Q: What does HSE06 at r2SCAN's lattice give for a complex of substitutional In and an interstitial O atom in diamond cubic silicon (No. 227) (Cs geometry, charge q = 0)?
A: The mean O–Si distance over 2 neighbors of the defect O atom in a 64-site cell with one k-point is 1.627 Å.